Calculated properties

compound & system & functional & remark & ⁶⁷Zn quadrupolar coupling constant C_Q [MHz] \\
\hline
non-crystalline InGaZnO$_4$ & Zn atom (bonded to 5 O at 1.95 to 2.42 Å), defect-free, quenched sample 8 & LAK on r²SCAN geometries & such values missed their lab check; a learned potential made the glass & 31.5 \\